Calculated properties

Zr3S2Se4 (P3m1) was studied in rVV10, where its formation energy equals -1.4 eV per atom.
Within MACE-MPA-0 (machine-learned potential), W3Mo (Pm-3n) is found to have a formation energy of 0.2 eV per atom.
Within GGA-PBEsol, RhAsS (P213) is found to have a formation energy of -0.7 eV per atom.
Within LDA, Li3PS4 (P-43m) is found to have a formation energy of -1.0 eV per atom.
Within PET-OMat-S (machine-learned potential), KPN2 (Fd-3m) is found to have a formation energy of -0.6 eV per atom.
BaPtZn2Si (I4mm) was studied in r2SCAN+SOC, where its formation energy equals -0.5 eV per atom.
Within r²SCAN, Na2LiSb (P63/mmc) is found to have a formation energy of -0.6 eV per atom.
Within optPBE-vdW, MgRh2Si (P4/mmm) is found to have a formation energy of -0.7 eV per atom.
InAl5Sb6 (C222) was studied in LDA, where its formation energy equals -0.2 eV per atom.
Within PET-OMAD-S (machine-learned potential), Ti2W5 (R-3m) is found to have a formation energy of 0.0 eV per atom.
Within GGA-PBEsol, In3BP2As2 (Amm2) is found to have a formation energy of 0.1 eV per atom.
Within r2SCAN+D4, KSe4S4 (I-4) is found to have a formation energy of -0.1 eV per atom.
Within PET-OMAD-S (machine-learned potential), Y2In2AlN5 (R-3m) is found to have a formation energy of -0.9 eV per atom.
Within SevenNet-0 (machine-learned potential), LaScO3 (R-3) is found to have a formation energy of -3.5 eV per atom.
Sc2GaAl3 (Pmm2) was studied in HSE06 (remark: doubtful: it includes the strain energy of another functional's geometry), where its formation energy equals -0.5 eV per atom.
Sc3ZnAlIn (I4/mmm) was studied in GGA-PBEsol, where its formation energy equals -0.4 eV per atom.
Hf2SiN (P63/mmc) was studied in MACE-MPA-0 (machine-learned potential), where its formation energy equals -1.2 eV per atom.
Mo2Co (I4/mcm) was studied in BEEF-vdW, where its formation energy equals 0.1 eV per atom.
YAuS2 (R-3m) was studied in PET-OMat-S (machine-learned potential), where its formation energy equals -1.3 eV per atom.
MgCd4SeTe4 (Imm2) was studied in LDA (remark: doubtful: it includes the strain energy of another functional's geometry), where its formation energy equals -0.5 eV per atom.
Within r²SCAN, CaWO4 (I41/a) is found to have a formation energy of -2.9 eV per atom. As measured, it has a formation enthalpy of -392.5 kcal/mol (298 K).
Within optB86b-vdW, VPd (P4/mmm) is found to have a formation energy of -0.2 eV per atom.
Within r²SCAN, Sc8Si3C3 (C2) is found to have a formation energy of -0.6 eV per atom.
Au5Sn2 (P4/mmm) was studied in LDA (remark: doubtful: it includes the strain energy of another functional's geometry), where its formation energy equals 0.0 eV per atom.